HISS gives In2GaAlSb3As (P1, no. 1) a volume of 30 Å³ per atom.
DFT-LDA gives chalcopyrite ZnSiN2 a volume of 10 Å³ per atom.
MS-PBEl gives V3Al4 (Immm, no. 71) a volume of 15 Å³ per atom.
DFT (PBEsol) predicts that InGa2AlAs4 (Amm2, no. 38) (uniaxial strain ε = -1% along [100]) has a volume of 24 Å³ per atom.